compound & system & theory & remark & result \\
\hline
glassy Si4O5N2 & reaction Si-N + HF → Si-F + H-N of one molecule with one Si-N bond, one representative bond, length 1.73 Å, reacting Si center with 2 O and 2 N neighbors, departing N with 3 Si at 107° and 129° relative to the bond & r2SCAN+rVV10 & a learned potential made the glass; the attacked bond doesn't fully break & zero-point vibrational energy (ZPVE) correction to the saddle-point energy relative to the free molecule and the gas-free glass -0.01 eV; zero-point energy correction to the reaction energy (relative to the free gas and the empty glass) 0.13 eV \\
amorphous MgSiO3 & reaction Si-O + HF → Si-F + H-O of one molecule with one Si-O bond, at one 1.7 Å bond picked as typical, with the attacked Si bonded to 4 O, and the leaving O to 2 Si and 1 Mg at angles of 110° and 111° to the bond & r2SCAN+rVV10 & a learned potential made the glass; other bonds change too; rough, as the saddle's unstable mode wasn't resolved & zero-point vibrational energy (ZPVE) correction to the saddle-point energy relative to the free molecule and the gas-free glass 0.03 eV \\
H-covered 4H-SiC(000-1) with bilayer steps, apart from the reacting sites & reaction SiCl4(g) → SiCl3* + Cl* (dissociative adsorption) at two neighbouring atoms of a step's edge (bare Si and bare Si), 2.62 nm² supercell & r2SCAN+rVV10 & a structure isn't fully relaxed; its electronic state is in doubt & ZPE(TS) − ZPE(separated reactants) -0.01 eV; change in the pre-reaction adsorption energy on including ZPE 0.01 eV; ZPE correction to the reaction energy, separated reactants → product 0.05 eV \\
amorphous Al3O3N & reaction Al-N + H2O → Al-OH + H-N of one molecule with one Al-N bond, at one 1.82 Å bond picked as typical, with the attacked Al bonded to 2 O and 2 N, and the leaving N to 4 Al at angles of 106°, 115° and 127° to the bond & r2SCAN+rVV10 & a learned potential made the glass; other bonds change too; the attacked bond doesn't fully break & zero-point vibrational energy (ZPVE) correction to the saddle-point energy relative to the free molecule and the gas-free glass 0.01 eV; zero-point energy correction to the reaction energy (relative to the free gas and the empty glass) 0.18 eV \\
glassy Hf2Si2O5N2 & reaction Si-N + H2O → Si-OH + H-N of one molecule with one Si-N bond, at one 1.78 Å bond picked for a low transition state and for a low product, with the attacked Si bonded to 3 O and 1 N, and the leaving N to 3 Si at angles of 116° and 120° to the bond & r2SCAN+rVV10 & a learned potential made the glass; rough, as the saddle's unstable mode wasn't resolved & zero-point vibrational energy (ZPVE) correction to the saddle-point energy relative to the free molecule and the gas-free glass 0.03 eV \\
BPSG dielectric containing three boron and two phosphorus atoms per 14 silicon atoms (represented by Si28B6P4O75) & reaction P-O + H2O → P-OH + H-O of one molecule with one P-O bond, at a single typical bond 1.57 Å long, where the attacked phosphorus has 4 P–O bonds and the leaving oxygen has 1 O–P and 1 O–Si bonds 127° apart & r2SCAN+rVV10 & the glass is a bond-switching model; other bonds change too; the highest of 3 saddles; the H passes by way of another atom; rough, as the saddle's unstable mode wasn't resolved; a higher saddle may lie on the way & zero-point vibrational energy (ZPVE) correction to the saddle-point energy relative to the free molecule and the gas-free glass 0.09 eV \\
glassy Ta2O5 & reaction Ta-O + NH3 → Ta-NH2 + H-O of one molecule with one Ta-O bond, at a typical 2.07 Å bond making Ta–O–Ta angles of 106° and 106°, target Ta bonded to 6 O, leaving O to 3 Ta & r2SCAN+rVV10 & a learned potential made the glass; other bonds change too; rough, as the saddle's unstable mode wasn't resolved; the attacked bond doesn't fully break; a higher saddle may lie on the way & zero-point vibrational energy (ZPVE) correction to the saddle-point energy relative to the free molecule and the gas-free glass 0.05 eV \\
a-SiCN:H (39 at.% H, Si36N22C28H54) & reaction Si-C + HCl → Si-Cl + H-C of one molecule with one Si-C bond, single representative site, bond length 1.85 Å, nearest neighbors 1 H, 1 N and 2 C for the attacked Si and 1 H and 3 Si for the leaving C, whose other bonds lie at 106°, 110° and 116° to the breaking bond & r2SCAN+rVV10 & the glass is a bond-switching model; the highest of 2 saddles; rough, as the saddle's unstable mode wasn't resolved & zero-point vibrational energy (ZPVE) correction to the saddle-point energy relative to the free molecule and the gas-free glass 0.06 eV \\
organosilicate glass (SiCOH) with CH3/Si = 2/3 (Si27C18O45H54 model) & reaction Si-O + NH3 → Si-NH2 + H-O of one molecule with one Si-O bond, for one representative 1.63 Å Si–O bond, attacked Si coordinated by 3 O and 1 C, leaving O by 2 Si, Si–O–Si angle 148° & r2SCAN+rVV10 & the glass is a bond-switching model; rough, as the saddle's unstable mode wasn't resolved & zero-point vibrational energy (ZPVE) correction to the saddle-point energy relative to the free molecule and the gas-free glass 0.06 eV \\
monoclinic HfO2(-111) with hydroxyl coverages of 2.3 OH/nm² (terminal) and 2.3 OH/nm² (bridging) & reaction O-H* + HfCl4 → O-HfCl3* + HCl (first ligand exchange), 1.31 nm² supercell & r2SCAN+rVV10 & - & ZPE(TS) − ZPE(separated reactants) -0.07 eV; ΔZPE of reaction (separated reactants → separated products) -0.11 eV \\
a-SiC:H with 42 at.% H (modeled as Si40C44H60) & reaction Si-Si + HF → Si-F + H-Si of one molecule with one Si-Si bond, one typical scissile bond of 2.21 Å, first coordination shell of the attacked Si: 1 H, 2 C, 1 Si, of the leaving Si: 3 C, 1 Si at 88°, 100° and 115° from the bond & r2SCAN+rVV10 & the glass is a bond-switching model; other bonds change too; the attacked bond doesn't fully break & zero-point vibrational energy (ZPVE) correction to the saddle-point energy relative to the free molecule and the gas-free glass -0.04 eV; zero-point energy correction to the reaction energy (relative to the free gas and the empty glass) 0.08 eV \\
hydroxylated (101) face of α-cristobalite (SiO2) bearing 4.9 Q³ silanols per nm² & etch step (*O)3TiF + HF(g) + H2O(g) → (*O)2TiF2···*OH + H2O(g) (HF adding across the Ti-O back bond, with H2O as the proton's relay; Ti in place of the reacting Si atom), cell area 1.63 nm² & r2SCAN+rVV10 & - & ΔZPE (separated reactants → TS) 0.17 eV; ΔZPE of reaction (isolated reactants to isolated products) 0.11 eV \\
glassy GeO2 & reaction Ge-O + H2 → Ge-H + H-O of one molecule with one Ge-O bond, a single typical 1.75 Å bond between the attacked Ge (bound to 4 O) and the leaving O (bound to 2 Ge, bond angle 132°) & r2SCAN+rVV10 & a learned potential made the glass; reducing the cations instead may be far more favourable & zero-point vibrational energy (ZPVE) correction to the saddle-point energy relative to the free molecule and the gas-free glass 0.09 eV; zero-point energy correction to the reaction energy (relative to the free gas and the empty glass) 0.24 eV \\
amorphous TiO2 with 4.1 OH per nm², carrying the product of O-H* + MoOF4 → O-MoOF3* + HF & reaction MoOF3* + H2 → MoHOF2* + HF, 1.46 nm² cell & r2SCAN+rVV10 & one patch of a glass that a learned potential made & ΔZPE‡ relative to the separated reactants 0.11 eV \\
native oxide of Co metal (wurtzite CoO(0001) model, 5.7 bridging OH groups per nm²) & reaction C6H6N* + H2 → aniline + H* at a full inhibitor layer of aniline (bound by aniline + OH* → C6H6N* + H2O; 3.6 per nm²), surface cell area 1.40 nm² & r2SCAN+rVV10 & the reference surface relaxed to a lower form; the surface rearranged as it relaxed & ΔZPE‡ relative to the separated reactants 0.13 eV \\
Si-rich a-SiN:H with 13 at.% H (Si52N56H16 model) & reaction Si-N + NH3 → Si-NH2 + H-N of one molecule with one Si-N bond, at a typical 1.75 Å bond making Si–N–Si angles of 118° and 127°, target Si bonded to 4 N, leaving N to 3 Si & r2SCAN+rVV10 & the glass is a bond-switching model; the attacked bond doesn't fully break; a higher saddle may lie on the way & zero-point vibrational energy (ZPVE) correction to the saddle-point energy relative to the free molecule and the gas-free glass -0.01 eV \\
Si32P4O74 model of phosphosilicate glass with one phosphorus atom per eight silicon atoms & reaction P-O + H2O → P-OH + H-O of one molecule with one P-O bond, at a single typical bond 1.54 Å long, where the attacked phosphorus has 4 P–O bonds and the leaving oxygen has 1 O–P and 1 O–Si bonds 157° apart & r2SCAN+rVV10 & the glass is a bond-switching model; the highest of 2 saddles; the H passes by way of another atom; a higher saddle may lie on the way & zero-point vibrational energy (ZPVE) correction to the saddle-point energy relative to the free molecule and the gas-free glass 0.01 eV \\
amorphous ZrSiO4 & reaction Si-O + H2O → Si-OH + H-O of one molecule with one Si-O bond, at one 1.62 Å bond picked for a low product, with the attacked Si bonded to 4 O, and the leaving O to 1 Si and 2 Zr at angles of 90° and 171° to the bond & r2SCAN+rVV10 & a learned potential made the glass; other bonds change too; the attacked bond doesn't fully break; a higher saddle may lie on the way & zero-point vibrational energy (ZPVE) correction to the saddle-point energy relative to the free molecule and the gas-free glass 0.07 eV \\
amorphous SiOₓ with x = 1.75 (modelled as Si40O70) & reaction Si-Si + H2O → Si-OH + H-Si of one molecule with one Si-Si bond, at one 2.29 Å bond picked for a low transition state and as typical, with the attacked Si bonded to 3 O and 1 Si, and the leaving Si to 3 O and 1 Si at angles of 100°, 109° and 120° to the bond & r2SCAN+rVV10 & the glass is a bond-switching model; other bonds change too & zero-point vibrational energy (ZPVE) correction to the saddle-point energy relative to the free molecule and the gas-free glass -0.02 eV \\
amorphous Si2N2O terminated with 1.7 NH2, 3.4 OH and 3.4 NH groups per nm² & etch step (*NH)2(*O)Si(OH) + HCl(g) → (*NH)(*O)SiCl(OH) + *NH2 (HCl breaking the Si-N back bond), central Si with r(Si–O) = 1.62, 1.66 Å and r(Si–N) = 1.70, 1.73 Å before reaction, scissile bond 1.73 Å, A_cell = 1.18 nm² & r2SCAN+rVV10 & one patch of a glass that a learned potential made; one site of one small amorphous model; the saddle covers only a later part of the step; the surface is metastable, as it has a lower form & ΔZPE (separated reactants → TS) 0.18 eV \\
clean silicon (001) 2×1 surface with one tin atom in the nearest like top-layer site not bonded to the site & reaction AsH3(g) → AsH2* + H* (dissociative adsorption) at the two atoms of one dimer (bare Si and bare Si), 2.36 nm² supercell & r2SCAN+rVV10 & - & ZPE(TS) − ZPE(separated reactants) -0.01 eV; ZPE correction to the reaction energy, separated reactants → product 0.07 eV \\
amorphous SiBCN (hydrogen content 8 at.%, cell composition Si28B24N54C8H10) & reaction Si-N + HF → Si-F + H-N of one molecule with one Si-N bond, for a single typical 1.74 Å bond, target Si 4-fold coordinated by N, leaving N attached to 1 B and 2 Si at 116° and 121° to the bond & r2SCAN+rVV10 & the glass is a bond-switching model; other bonds change too; this glass's gap and easiest reactions may be those of defects; the attacked bond doesn't fully break & zero-point vibrational energy (ZPVE) correction to the saddle-point energy relative to the free molecule and the gas-free glass -0.01 eV; zero-point energy correction to the reaction energy (relative to the free gas and the empty glass) 0.12 eV \\
H/Si(100)-(2×1) at one H per dimer atom & reaction Si-H* + MoCp2H2 → Si-MoH2(C5H5)* + CpH (MoCp2H2 = bis(cyclopentadienyl)dihydridomolybdenum), surface cell area 1.18 nm² & r2SCAN+rVV10 & - & ΔZPE‡ relative to the separated reactants -0.04 eV \\
a-Si:H with 10 at.% H (H12Si108 model) & reaction Si-H + HF → Si-F + H2 of one molecule with one Si-H bond, at one 1.49 Å bond picked for a low transition state, with the attacked Si bonded to H at 1.49, H at 1.49, Si at 2.30 and Si at 2.30 Å, and the leaving H to Si at 1.49 Å, the 2nd of 2 such & r2SCAN+rVV10 & a learned potential made the glass; other bonds change too; some cells of the glass have a lower form; the highest of 2 saddles & zero-point vibrational energy (ZPVE) correction to the saddle-point energy relative to the free molecule and the gas-free glass -0.03 eV \\